First-principles data

crystal  case  method  result
gaseous ZrH2Cl2⁺  doublet, rearranged, cation of: dichlorodihydridozirconium  ωB97X-D3(BJ)  closest Zr-H distance 2.147 Å; closest Zr-Cl distance 2.268 Å
gaseous [ZrH4]2  -  PBE0-D3(BJ)  smallest Zr-H interatomic distance, central atom to ligand 1.837 Å; r$_{max}$(Zr–H), central atom to ligand 2.039 Å; IAO charge on the central Zr 1.06 e; atoms-in-molecules (AIM) charge of the central Zr atom 2.12 e; intramolecular distance between the two central atoms 3.055 Å